Computed values

gas-phase reaction Ir(CO)4 → Ir(CO)3 + CO by r2SCAN-D4//PBE0-D3(BJ) (remark: not checked against measurements) -> DH_298 (bond dissociation enthalpy) 152.8 kJ mol⁻¹
the gas-phase reaction SiH3(OSiMe3) → SiH3 + OSiMe3 by ωB97M-V//PBE0-D3(BJ) (remark: not checked against measurements) -> DH_298 (bond dissociation enthalpy) 535.4 kJ mol⁻¹, free energy change ΔG for the reaction at 298 K, 1 bar 488 kJ mol⁻¹, free energy change ΔG for the reaction at 500 K, 1 bar 453 kJ mol⁻¹, free energy change ΔG for the reaction at 700 K, 1 bar 418 kJ mol⁻¹
gas-phase reaction ZrCpCl3 → ZrCpCl2 + Cl by CCSD(T)//PBE0-D3(BJ) (remark: not checked against measurements) -> DH_298 (bond dissociation enthalpy) 453.9 kJ mol⁻¹
the gas-phase reaction TeMeI → TeMe + I by CCSD(T)//PBE0-D3(BJ) (remark: spin-orbit coupling is treated only roughly) -> DH_298 (bond dissociation enthalpy) 162.4 kJ mol⁻¹
gas-phase reaction GeH3(SiH3) → GeH2(SiH3) + H by ωB97M-V//PBE0-D3(BJ) -> DH_298 (bond dissociation enthalpy) 339.7 kJ mol⁻¹, free energy change ΔG for the reaction at 298 K, 1 bar 302 kJ mol⁻¹, free energy change ΔG for the reaction at 500 K, 1 bar 275 kJ mol⁻¹, free energy change ΔG for the reaction at 700 K, 1 bar 248 kJ mol⁻¹
the gas-phase reaction TaMe3 → TaMe2 + Me by CCSD(T)//PBE0-D3(BJ) (remark: a ground state's spin is unsure) -> DH_298 (bond dissociation enthalpy) 306.2 kJ mol⁻¹
gas-phase reaction MnCp(vtms)(CO)2 → MnCp(CO)2 + SiMe3(vinyl), vtms: vinyltrimethylsilane by ωB97M-V//PBE0-D3(BJ) (remark: this method missed its lab check; unsure, as CCSD(T) disagrees; a ground state's spin is unsure) -> DH_298 (bond dissociation enthalpy) 116.6 kJ mol⁻¹, free energy change ΔG for the reaction at 298 K, 1 bar 51 kJ mol⁻¹, free energy change ΔG for the reaction at 500 K, 1 bar 6 kJ mol⁻¹, free energy change ΔG for the reaction at 700 K, 1 bar -39 kJ mol⁻¹
gas-phase reaction Ti(OMe)4(AsH3) → Ti(OMe)4 + AsH3 by PBE0-D3(BJ) (remark: not checked against measurements; a ligand is only loosely held) -> DH_298 (bond dissociation enthalpy) 11.6 kJ mol⁻¹, entropy of reaction at 298 K and 1 bar 113 J/(mol K)